## YNi2Ga (space group P63/mmc)
DFT-LDA results
electronic DOS in a window of about ±0.2 eV centered on the Fermi energy: 0.565 states/eV per atom

## TiIrAu (space group C2/m), Ag substituting for Ir, 1 in 12
r2SCAN meta-GGA results
electronic DOS in a window of about ±0.4 eV centered on the Fermi energy: 0.511 states/eV per atom

## Ni<sub>3</sub>V<sub>2</sub>O<sub>8</sub> (space group Cmce), substitutional Nb on the vanadium site (Nb<sub>V</sub>), 1 in 4
r2SCAN meta-GGA results
lattice constant a: 5.916 Å
lattice constant b: 11.46 Å
c: 8.276 Å
average bond length at the dopant site (4 nearest neighbors): 1.858 Å
volume change per atom: 2.492 %

## Mg2RhAl3 (space group R-3m)
r2SCAN meta-GGA results
lattice constant a: 5.273 Å
c: 12.45 Å

## hexagonal Y<sub>2</sub>O<sub>3</sub> (space group P-3m1), substitutional Nb on the Y site (NbY), 1 in 18
r2SCAN+rVV10 results
M<sub>tot</sub> per cell: 2 μ_B
highest spin magnetic moment among all atomic sites: 1.132 μ_B

## LaZnSi (space group I-4m2), (100) surface, 8.5 Å film
r2SCAN+SOC results
work function φ: 3.32 eV

## Nb<sub>2</sub>Mo<sub>2</sub>CN<sub>3</sub> (space group P2/m), (110) face, 12.7 Å film
HSEsol results
computed E<sub>gap</sub>: 0.00 eV

## Pd6CuGa5 (space group P2/m), (001) surface, 18.4 Å film
PET-MAD-S 1.6 (machine-learned potential) results
specific surface energy: 1.20 J m⁻²

## Ti<sub>4</sub>Ta<sub>3</sub>MoC<sub>6</sub> (space group P1)
PET-MAD-S 1.6 (machine-learned potential) results
arithmetic mean of the Voigt and Reuss shear moduli: 117.5 GPa
VRH Young's modulus: 295.3 GPa
Γ-point frequency of the computational cell's topmost phonon branch: 685.0 1/cm
E<sub>mix</sub> (ref. Ti<sub>2</sub>Ta<sub>2</sub>C<sub>3</sub> and Ti<sub>2</sub>Mo<sub>2</sub>C<sub>3</sub>, both C2/m): -0.572 meV per atom
polycrystalline Poisson's ratio ν (Hill average): 0.256
longitudinal sound velocity v<sub>l</sub> (polycrystalline): 6.330 km/s

## SrLaNiO<sub>4</sub> (space group I4mm)
optPBE-vdW results
net magnetization: 0.04 μB/atom

## In3Sn (space group Pm-3m), (111) surface, 10.8 Å film
DFT-LDA results
remark: doubtful: it includes the strain energy of another functional's geometry
specific surface energy: 0.49 J m⁻²

## TaNbO<sub>5</sub> (space group C2)
HSE06 hybrid DFT results
computed maximum gap around the Fermi energy: 4.289 eV
computed HOMO-LUMO energy gap ΔE<sub>HL</sub>: 4.289 eV

## Ga3NP2 (space group I-4m2), (100) surface, 5.5 Å film
r2SCAN meta-GGA results
valence band maximum below the vacuum level: 5.18 eV

## InGaTe (space group P3m1), (11-20) face, 8.3 Å film
r2SCAN meta-GGA results
work function φ: 3.91 eV

## chalcopyrite CuGaSe<sub>2</sub>, substitutional Mo on the Ga site (MoGa), 25% Mo
PBEsol+DMFT results
max. long-lived d moment (PM state): 0.982 μ_B
max. d-shell μ<sub>inst</sub>: 1.835 μ_B

## Sc<sub>3</sub>RuGa<sub>2</sub>Al<sub>3</sub> (space group P31m), neutral Al vacancy (VAl), 27-atom cell, from the pure elements
PET-MAD-S 1.6 (machine-learned potential) results
defect formation enthalpy ΔH<sub>f</sub>: 2.74 eV

## Li2SrSiO4 (space group I-42m), neutral Si-on-Li antisite, 32-atom cell
r2SCAN meta-GGA results
M<sub>tot</sub> per cell: 1 μ_B
highest spin magnetic moment among all atomic sites: 0.249 μ_B

## Fe<sub>13</sub>Ge<sub>3</sub> (space group Pm-3m), substitutional W on the Fe site (WFe) (site 2 of 4), 1 in 26
r2SCAN meta-GGA results
lattice constant a: 5.776 Å
average bond length at the dopant site (8 nearest neighbors): 2.509 Å
volume change per atom: 0.506 %

## V<sub>4</sub>N<sub>2</sub>PAs (space group P-6m2), (11-20) face, 7.5 Å film
r2SCAN meta-GGA results
average nearest-neighbour interatomic distance: 2.071 Å
slab thickness between the outermost nuclei: 7.136 Å
shortest interatomic distance: 1.903 Å

## orthorhombic KNbO<sub>3</sub>, substitutional Hf on the K site (HfK), 25% Hf
vdW-DF-cx results
remark: doubtful: the moment doesn't fit the electron count, so bands are partly filled on this k-mesh
computed maximum gap around the Fermi energy: 2.468 eV
computed HOMO-LUMO energy gap ΔE<sub>HL</sub>: 0.000 eV

## half-Heusler MgNiSb (space group F-43m), Cd substituting for Mg, 6.25% Cd
HISS results
electronic DOS in a window of about ±0.4 eV centered on the Fermi energy: 0.354 states/eV per atom

## Mo<sub>3</sub>N<sub>2</sub> (space group R-3c)
PET-OMAD-S (machine-learned potential) results
V/N: 11.1 Å3/atom

## BaSi<sub>2</sub> (space group P6/mmm), substitutional Au on the Si site (AuSi), 1 in 24
r2SCAN meta-GGA results
remark: doubtful: the cells may differ in a second way, such as a distortion that only some of them made, so their differences needn't come from the stated change
electronic DOS in a window of about ±0.4 eV centered on the Fermi energy: 0.444 states/eV per atom

## FePd<sub>4</sub>Co<sub>2</sub>Pt<sub>2</sub> (space group C2/m)
HSE06 hybrid DFT results
remark: doubtful: it includes the strain energy of another functional's geometry
formation energy per atom: -0.32 eV/atom